Calculated properties

| Compound | Symmetry | Method | Result |
|---|---|---|---|
| Gd2MgO2Se2 | P42/nmc | DFT-r2SCAN | electron density of states mass 2.2 m_e; effective density of conduction states at 300 K 8.4e+19 per cm³; distance to the next conduction band of its spin 0.00 eV; hole mass 0.95 m_e; hole density of states mass 5.0 m_e; effective density of valence states at 300 K 2.8e+20 per cm³ |
| PdAu3Ga2 | C2/m | DFT-r2SCAN | reflectance (450 nm) 58 %; reflectance (550 nm) 68 %; reflectance (633 nm) 72 %; reflectance (650 nm) 73 % |